Mo(110)(2×1)-O at half-monolayer coverage, threefold-hollow sites, one impact of a neutral 50 eV Ar atom, incident along the normal, aimed at a point 0.1 Å from the highest atom, which is O, on a line that passes 0.10 Å from O 1.1 Å above the top and 1.65 Å from Mo at the top, slab at 0 K, depths below the host's highest atom, negative above it; r²SCAN molecular dynamics (remark: one trajectory, not a mean); gain in potential energy (at 36.9 fs) 12.15 eV; gain in potential energy (at 70.3 fs) 23.26 eV; gain in potential energy (at 93.5 fs) 28.59 eV; gain in potential energy (at 115.3 fs) 33.10 eV; gain in potential energy (at 138.9 fs) 35.39 eV; gain in potential energy (at 180.9 fs) 25.86 eV
Cl-terminated Si0.5Ge0.5(100)-(2×1) (one Cl per dimer atom), one impact of a neutral 50 eV Kr atom, incident along the normal, on a line that passes 0.53 Å from Cl 2.0 Å above the top and 1.22 Å from Ge at the top, slab at 0 K, depths below the host's highest atom, negative above it; r²SCAN molecular dynamics (remark: one trajectory, not a mean); gain in potential energy (at 0.8 fs) -0.02 eV; gain in potential energy (at 6.7 fs) 0.05 eV; gain in potential energy (at 12.6 fs) 0.78 eV; gain in potential energy (at 18.6 fs) 5.02 eV; gain in potential energy (at 25.3 fs) 16.06 eV; gain in potential energy (at 26.4 fs) 17.07 eV
amorphous HfO2 with 6.7 OH per 100 Å², then with 3.3 OH per 100 Å² replaced by Cl, recoil ejection of HfCl2 from the surface, kick along the outward normal to the group HfCl2 as a whole with ligands that it shared with its neighbours, which has 5 Hf-O and 2 Cl-Hf bonds to the surface and whose Hf lies 3.39 Å below the highest atom, 1.19 nm² cell at 0 K, one trajectory after a recoil of 19.18 eV; r²SCAN molecular dynamics (remark: may be off, as the trajectory didn't conserve energy well; a learned potential made the glass); gain in potential energy (at 14.8 fs) 2.75 eV; gain in potential energy (at 29.8 fs) 5.77 eV; gain in potential energy (at 46.3 fs) 7.80 eV; gain in potential energy (at 67.3 fs) 9.27 eV; gain in potential energy (at 88.3 fs) 9.86 eV; gain in potential energy (at 112.3 fs) 10.50 eV
initially adsorbate-free W(110) slab with H added at an areal density of 21.2 nm⁻², recoil ejection of W from the surface, kick along the outward normal to the W atom, which has 10 W-W and 4 W-H bonds to the surface and lies 1.21 Å below the highest atom, 0.85 nm² cell at 0 K, one trajectory after a recoil of 10.82 eV; r²SCAN molecular dynamics; gain in potential energy (at 216.29 fs) 10.09 eV; gain in potential energy (at 308.64 fs) 9.11 eV; gain in potential energy (at 387.36 fs) 9.42 eV; gain in potential energy (at 468.47 fs) 8.52 eV
free monolayer of h-BN, recoil ejection of B from the surface, kick 25° from the outward normal at a random open azimuth to the B atom, which has 3 B-N bonds to the surface and is outermost, 4.06 nm² cell at 0 K, one trajectory after a recoil of 21.0 eV; r²SCAN molecular dynamics; gain in potential energy (at 3.34 fs) 3.39 eV; gain in potential energy (at 6.62 fs) 8.57 eV; gain in potential energy (at 10.61 fs) 12.19 eV; gain in potential energy (at 15.41 fs) 13.60 eV; gain in potential energy (at 20.91 fs) 14.85 eV; gain in potential energy (at 28.61 fs) 16.08 eV
rearranged form of hydroxylated hexagonal La2O3(0001), with OH, recoil ejection of OH from the surface, kick along the outward normal to the group OH as a whole, which has 2 O-La bonds to the surface and whose O lies 0.76 Å below the highest atom, 1.20 nm² cell at 0 K, one trajectory after a recoil of 6.239 eV; r²SCAN molecular dynamics; gain in potential energy (at 6.49 fs) 0.54 eV; gain in potential energy (at 13.42 fs) 1.43 eV; gain in potential energy (at 19.66 fs) 2.07 eV; gain in potential energy (at 27.79 fs) 2.70 eV; gain in potential energy (at 36.62 fs) 3.24 eV; gain in potential energy (at 45.62 fs) 3.67 eV
β-Si3N4(0001) terminated by 6.0 NH2 and 6.0 NH per nm², dosed with 5.3 HCl per nm², one impact of a neutral 25 eV Ar atom, incident along the normal, on a line that passes 1.56 Å from Cl 2.5 Å above the top and 0.60 Å from H 0.7 Å above the top, slab at 0 K, depths below the host's highest atom, negative above it; r²SCAN molecular dynamics (remark: one trajectory, not a mean); gain in potential energy (at 1.2 fs) -0.01 eV; gain in potential energy (at 7.1 fs) 0.10 eV; gain in potential energy (at 13 fs) 0.80 eV; gain in potential energy (at 19 fs) 3.11 eV; gain in potential energy (at 25.3 fs) 4.68 eV; gain in potential energy (at 32.1 fs) 2.25 eV
Si(100)-(2×1), with one Cl on each dimer atom, one impact of a neutral 50 eV Xe atom, incident along the normal, aimed at a point 0.1 Å from the highest Si atom, on a line that passes 0.75 Å from Cl 1.9 Å above the top and 0.10 Å from Si at the top, slab at 0 K, depths below the host's highest atom, negative above it; r²SCAN molecular dynamics (remark: one trajectory, not a mean); gain in potential energy (at 55.3 fs) 4.74 eV; gain in potential energy (at 182.7 fs) 33.94 eV; gain in potential energy (at 365.7 fs) 23.22 eV; gain in potential energy (at 560.7 fs) 19.43 eV; gain in potential energy (at 812.7 fs) 14.70 eV
uncovered MgO(100) substrate, one impact of a neutral 35 eV Ar atom, incident along the normal, aimed at a point 0.1 Å from the highest atom, which is O, on a line that passes 0.09 Å from O at the top and 0.10 Å from Mg 2.1 Å below the top, slab at 0 K, depths below the host's highest atom, negative above it; r²SCAN molecular dynamics (remark: the total energy wasn't well conserved; one trajectory, not a mean); gain in potential energy (at 48.2 fs) 19.39 eV; gain in potential energy (at 78.8 fs) 20.20 eV; gain in potential energy (at 99.1 fs) 18.38 eV; gain in potential energy (at 116.6 fs) 13.28 eV; gain in potential energy (at 142.9 fs) 10.80 eV; gain in potential energy (at 155.7 fs) 13.60 eV